First-principles data

Task: estimate the HSE06-D3(BJ)//r2SCAN+rVV10 result for the reaction Al* + F* + SiH4(g) → AlH* + SiH3F(g) at a top Al atom (originally bonded to 5 F) on amorphous AlF3 (1.39 nm² cell) (remark: not checked against measurements; one site of one small amorphous model).
Answer: reaction energy of the ligand's uptake 0.61 eV

Q: What does r2SCAN+rVV10 give for wurtzite AlN with Ga on 16.7% of the cation sites and Y on 16.7% of the cation sites (stress-free, one quasi-random Al32Ga8Y8N48 cell)?
A: The mean Born effective charge of Al (perpendicular to c) is 2.59 e, the mean Born effective charge of Al (along c) is 2.70 e, the mean Born effective charge of Ga (perpendicular to c) is 2.60 e, the mean Born effective charge of Ga (along c) is 2.75 e, the mean Born effective charge of Y (perpendicular to c) is 3.22 e and the mean Born effective charge of Y (along c) is 3.36 e.

Task: estimate the r2SCAN+rVV10 result for the reaction AlMe2* → AlMe* + Me* (further dissociation; following AlMe3 → AlMe2* + Me*; the grafted Al is bonded to three Ru of the surface) on unpassivated Ru(0001) surface (1.01 nm² supercell) (remark: a ligand had already left the adsorbed group, unlike in the equation; other bonds change too; the starting fragment isn't quite the equation's; the surface rearranged as it relaxed).
Answer: zero-point correction to the reaction energy -0.06 eV

Q: What does r2SCAN+rVV10 give for the reaction Si(SiH3)4(g) → Si(SiH3)3* + SiH3* (dissociative adsorption) at the two atoms of one dimer (bare Si and bare Si) on Si(001) 2x1 (rest of the surface covered with Cl) (cell area 2.36 nm²)?
A: The zero-point correction to the activation barrier (from the adsorbed state) is -0.07 eV, the zero-point correction to the transition-state energy (relative to the separated reactants) is -0.05 eV, the zero-point correction to the adsorption energy before reaction is 0.03 eV and the zero-point correction to the reaction energy (from the separated reactants to the product) is 0.05 eV.

Q: What does r2SCAN+rVV10 give for the reaction Zn(OiPr)* + iPrOH(g) → Zn(OiPr)2* + H* (on O) at a top Zn atom (originally bonded to 3 O) on bare wurtzite ZnO(10-10) (1.34 nm² cell) (remark: not checked against measurements)?
A: The reaction energy of the ligand's uptake is -1.69 eV.

Task: estimate the rev-vdW-DF2//r2SCAN+rVV10 result for the etch step *AlF3 + HCl(g) → *AlF3-Cl + H (on 1 O) (HCl splitting its H-Cl bond) on fluorinated α-Al2O3(0001), with 15.3 bridging F per nm² (1.37 nm² supercell) (remark: not checked against measurements; a lower path may exist; a surface atom is also pulled from its site; the reacting atom has left the lattice).
Answer: reverse barrier 3.88 eV

Task: estimate the PBEsol result for the band of the bend of NH bonded to three Al (the 2nd highest in wavenumber of 4 such; one mode per cell) at the reacting site after the step N-H* + SiMe3(NMe2) → N-SiMe3* + HNMe2 on AlN(10-10) surface with each top-layer Al capped by one NH2 and each top-layer N by one H (0.9 nm² surface cell) (remark: not checked against measurements; the product may have lower forms).
Answer: infrared intensity (per cell, field normal to the surface) 0.5 km/mol

Task: estimate the HSE06 result for an O self-interstitial complexed with a P dopant on a Si site in alpha-quartz silicon(IV) oxide (space group #154) (charge 0, spin 1/2, about C2 symmetry, nucleus: Si with 4 O at 1.61 to 1.62 Å, 3.26 Å from the atom with the most spin, mean of 2 alike) (remark: the isotropic part lacks core polarization).
Answer: isotropic ²⁹Si hyperfine coupling a -0.03 MHz and axial ²⁹Si hyperfine coupling b (A∥ = a + 2b) -0.37 MHz

Task: estimate the RPBE//r2SCAN+rVV10 result for the reaction O(surface) + 2 HBr(g) → 2 Br(surface) + H2O(g) on initially clean m-HfO2(001) after O → 2 Br exchange at 2.8 O/nm² (rearranged structure) (1.05 nm² supercell) (remark: not checked against measurements; a rebuilt layer, which a real surface needn't reach).
Answer: mean reaction energy (from zero up to this coverage) -0.91 eV and mean reaction energy (from 0.9 per nm² up to this coverage) -0.35 eV

Q: What does ωB97M-V/SMD//B3LYP-D4 give for the reaction H2O + GeH4 → H2 + GeH3(OH) in aqueous solution (undissociated solutes at 1 mol L⁻¹ in pure water, no explicit solvent molecules) (remark: checked against only a few measurements)?
A: The Gibbs energy of reaction at 25 °C is 1.5 kJ/mol and the electronic energy of reaction is 14.8 kJ/mol.

Task: estimate the RPBE result for iridium (Ir) (remark: not checked against measurements).
Answer: ballistic conductance per area (across the (001) plane) 2.00 ×10¹⁵ S/m², ballistic conductance per area (across the (110) plane) 1.99 ×10¹⁵ S/m², ballistic conductance per area (across the (111) plane) 1.88 ×10¹⁵ S/m² and ballistic conductance per area (mean over all planes) 1.99 ×10¹⁵ S/m²

Q: What does r2SCAN give for an O atom (bonded to 2 Ga and 1 Zn; 2.55 Å from the defect) at interstitial H (charge -1; as a hydroxyl; nearest metals Zn at 2.5 Å, Zn at 2.5 Å, Zn at 2.5 Å, Ga at 3.2 Å and Ga at 3.2 Å) in amorphous multicomponent oxide with In, Ga and Zn cations in a mole ratio of 1:2:1 (remark: such values missed their lab check; a learned potential made the glass; metals trap two of the electrons, and in HSE06 such forms are almost never as stable as charge +1; includes a lasting rearrangement of the glass)?
A: The quadrupole coupling C_Q of ¹⁷O is 4.96 MHz and the field-gradient asymmetry η is 0.79.

Task: estimate the r2SCAN result for interstitial O at the (101) twin boundary in MnP-type NiSi (most stable site, one solute atom per 1.01 nm²).
Answer: shortest O-Si distance from the solute 1.74 Å, shortest O-Ni distance from the solute 2.00 Å, Bader charge of the O solute -1.61 e and Voronoi volume of the O solute 11.6 Å³

Task: estimate the transition-state theory on r2SCAN+rVV10 with RPBE's prefactor result for a single S adatom on Co(0001) (remark: this method missed its lab check on barriers; only a scale, as the barrier is under 3 kT).
Answer: rate per path of hopping in the easiest direction (400 °C) 3.2e+11 s⁻¹

Task: estimate the HSE06 result for interstitial O near the interface of amorphous HfO2 on amorphous InGaZn4O7 (1.2 Å into the amorphous HfO2 from interface 1, bonded to 2 O at charge +2, bonded to 2 Hf + 1 Zn at charge -2) (remark: one site in one model; the defect moves or rebonds away from this site; this method missed its lab check).
Answer: effective correlation energy U (charge 0) 1.79 eV

Q: What does PBEsol on rescaled r2SCAN geometries give for a freestanding 1.14 nm thick membrane with (100) surface orientation, made of elemental rhodium (Rh) (space group #225) (6 atomic layers thick, top surface covered by an ordered nitrogen overlayer at 6.9 atoms nm⁻², T = 300 K, current ∥ [011]) (remark: not checked against measurements)?
A: The ballistic conductance per width is 21.3 G₀/nm, the ballistic conductance per cross-sectional area is 1.46 ×10¹⁵ S/m², the ratio to the bulk's ballistic conductance per area is 0.626, the ratio to the bulk's conductivity (at the same constant relaxation time) is 0.384 and the ratio to the clean film's ballistic conductance (along the same crystal direction) is 0.778.

Task: estimate the HSE06 ΔSCF on r2SCAN geometries result for an In atom (with a share of the trapped electrons; neighbours O at 2.11, 2.18 and 2.29 Å; nearest metal Zn at 2.67 Å; 4.36 Å from the defect) at interstitial H (charge -1; as a hydroxyl; nearest metals Ga at 2.3 Å, In at 2.7 Å, In at 2.7 Å, Zn at 3.1 Å and In at 3.2 Å) in amorphous multicomponent oxide with In, Ga and Zn cations in a mole ratio of 3:1:2 (remark: not checked against measurements; a learned potential made the glass; metals trap two of the electrons, and in HSE06 such forms are almost never as stable as charge +1; includes a lasting rearrangement of the glass; without the cell's charged background, about 0.2 eV higher per unit of positive charge).
Answer: core-level In 3d binding-energy shift (relative to its element's mean in the defect-free film) -0.36 eV

Task: estimate the r2SCAN result for an O atom (bonded to 3 In; to 4 In without the defect; 2.55 Å from the defect) at interstitial H (charge +1; as a hydroxyl; nearest metals In at 2.5 Å, In at 2.6 Å, In at 2.7 Å, In at 2.9 Å and In at 3.1 Å) in amorphous In-Ga-Zn oxide (In:Ga:Zn = 10:1:1) (remark: such values missed their lab check; a learned potential made the glass; includes a lasting rearrangement of the glass).
Answer: quadrupole coupling C_Q of ¹⁷O 4.18 MHz and field-gradient asymmetry η 0.71

Q: What does transition-state theory on PBE0-D3(BJ) on r2SCAN+rVV10 geometries give for one Ne atom in amorphous Si:H at 10 at.% H concentration (cell composition H12Si108) (remark: not checked against measurements; a learned potential made the glass; uncertain by an order of magnitude or more; a real film may be far more permeable; in some cells the top is approximate, as no saddle converged)?
A: The log10 of the permeability in mol/(m s Pa) (dilute gas, 25 °C, median over 5 cells) is -51.2, the log10 of the permeability in mol/(m s Pa) (dilute gas, 200 °C, median over 5 cells) is -37.6 and the log10 of the permeability in mol/(m s Pa) (dilute gas, 400 °C, median over 5 cells) is -30.6.

Task: estimate the r2SCAN+rVV10 result for antipolar orthorhombic (Pbca) HfO2 with Mo on 12.5% of the cation sites and compensating vacancies on 6.25% of the cation sites (stress-free, one quasi-random Hf26Mo4O64 cell).
Answer: effective coordination number of Mo 5.3, mean bond length of Mo 1.921 Å, effective coordination number of Hf 6.7, mean bond length of Hf 2.124 Å, effective coordination number of O 3.1 and mean bond length of O 2.085 Å

Task: estimate the PBEsol on r2SCAN geometries result for V on Cu's site at the extrinsic stacking fault on (111) in Cu (space group Fm-3m) (remark: not checked against measurements).
Answer: segregation energy (on the site nearest the fault plane, negative if bound) 0.000 eV and segregation energy (on the lowest site near the fault, negative if bound) -0.006 eV

Q: What does PBE0-D3(BJ) give for gaseous SF3?
A: The dipole moment is 0.64 D, the HOMO energy is -8.55 eV, the theoretical HOMO-LUMO gap is 4.06 eV, the zero-point energy is 18.8 kJ/mol, the standard entropy at 298 K is 297 J/(mol K) and the harmonic wavenumber of the strongest infrared band is 721 cm-1.

Task: estimate the ωB97X-D3(BJ) result for gaseous Ge(OH)2⁺ (doublet, cation of: dihydroxogermanium).
Answer: Hirshfeld charge on the Ge atom 0.90 e, Hirshfeld charge on each hydroxo ligand 0.05 e, Hirshfeld spin population on the Ge atom 0.58 and Hirshfeld spin population on each hydroxo ligand 0.21

Q: What does ωB97M-V//PBE0-D3(BJ) give for the gas-phase reaction YCl2(OMe) → YCl2 + OMe (remark: not checked against measurements)?
A: The bond dissociation enthalpy at 298 K is 489.6 kJ/mol, the Gibbs energy of reaction at 298 K and 1 bar is 449 kJ/mol, the Gibbs energy of reaction at 500 K and 1 bar is 418 kJ/mol and the Gibbs energy of reaction at 700 K and 1 bar is 387 kJ/mol.